Q: What does r2SCAN give for Cr3Ni12Al [P4/mmm, #123]?
A: The shortest Ni–Ni distance is 2.48 Å, the nearest-neighbour Cr–Ni distance is 2.49 Å and the nearest-neighbour Ni–Al distance is 2.49 Å.

Task: estimate the r²SCAN+rVV10 result for Na2TlLaCl6 [R3, #146].
Answer: nearest-neighbour Na–Cl distance 2.72 Å, nearest-neighbour La–Cl distance 2.80 Å and nearest-neighbour Tl–Cl distance 3.10 Å

Q: What does r2SCAN give for Au2MnAl [P4/mmm, #123]?
A: The nearest-neighbour Au–Al distance is 2.76 Å and the nearest-neighbour Au–Mn distance is 2.76 Å.

Task: estimate the r²SCAN+rVV10 result for K4PaPu3S8 [R-3m].
Answer: nearest-neighbour Pa–S distance 2.77 Å, nearest-neighbour Pu–S distance 2.83 Å and nearest-neighbour K–S distance 3.18 Å

Q: What does r²SCAN+rVV10 give for C22H19CuN3O5S [P1, #1]?
A: The nearest-neighbour N–Cu distance is 1.96 Å.

Q: What does r²SCAN+rVV10 give for C16H14N2O3S2 [P-1, #2]?
A: The nearest-neighbour C–H distance is 1.08 Å, the nearest-neighbour C–N distance is 1.29 Å, the shortest C–C distance is 1.37 Å, the nearest-neighbour C–O distance is 1.37 Å, the nearest-neighbour O–S distance is 1.43 Å and the nearest-neighbour C–S distance is 1.75 Å.

Task: estimate the r2SCAN result for BaCe2FeS5 [I4/mcm].
Answer: nearest-neighbour Fe–S distance 2.27 Å, nearest-neighbour Ce–S distance 2.81 Å and nearest-neighbour Ba–S distance 3.39 Å

Task: estimate the r²SCAN+U result for BaLaNiRuO6 [I-4, #82].
Answer: nearest-neighbour Ru–O distance 1.96 Å, nearest-neighbour Ni–O distance 2.06 Å, nearest-neighbour La–O distance 2.49 Å and nearest-neighbour Ba–O distance 2.70 Å

Task: estimate the r2SCAN result for BaCaAu2Sn2 [P-3m1].
Answer: nearest-neighbour Au–Sn distance 2.80 Å, nearest-neighbour Ca–Au distance 3.16 Å and nearest-neighbour Ba–Sn distance 3.67 Å

Q: What does r2SCAN give for Sc2TiNiIr2Al3 [Amm2, #38]?
A: The nearest-neighbour Ni–Al distance is 2.41 Å, the nearest-neighbour Ti–Ir distance is 2.61 Å and the nearest-neighbour Sc–Ir distance is 2.75 Å.

Q: What does r²SCAN+rVV10 give for C13H11BrF3NO4 [P-1, #2]?
A: The nearest-neighbour C–Br distance is 1.89 Å.

Q: What does r²SCAN+rVV10 give for C10H20O7 [P-1, #2]?
A: The nearest-neighbour H–O distance is 0.97 Å, the nearest-neighbour C–H distance is 1.09 Å and the nearest-neighbour C–O distance is 1.43 Å.

Task: estimate the r2SCAN result for UAuSi [P-6m2, #187].
Answer: nearest-neighbour Au–Si distance 2.49 Å and nearest-neighbour U–Au distance 3.18 Å

Task: estimate the r²SCAN+rVV10 result for Sb2AsP [Cm].
Answer: nearest-neighbour Sb–P distance 2.55 Å and nearest-neighbour Sb–As distance 2.66 Å

Task: estimate the r2SCAN result for HfTi6Bi [Amm2, #38].
Answer: shortest Ti–Ti distance 2.80 Å, nearest-neighbour Hf–Ti distance 2.85 Å and nearest-neighbour Ti–Bi distance 2.94 Å

Task: estimate the r²SCAN+rVV10 result for orthorhombic ZnSb [Pbca].
Answer: shortest Zn–Zn distance 2.60 Å and nearest-neighbour Zn–Sb distance 2.62 Å